{"formula": "aqueous species Mn(C2H6O7P2)(H2O)4⁺", "case": "octahedral, quintet, ligand bound by 2 phosphoryl O, protonated at alcohol O and phosphoryl O ×2; ligand, in any protonation state: 1-hydroxyethane-1,1-diphosphonate", "xc": "B3LYP-D4/C-PCM with no outer waters", "minimum Mn–O(phosphoryl) bond distance [Å]": 1.865, "longest bond length from Mn to the ligand's phosphoryl O [Å]": 1.874, "shortest Mn–O(aqua) bond length [Å]": 2.006, "length of the longest manganese–water bond [Å]": 2.227}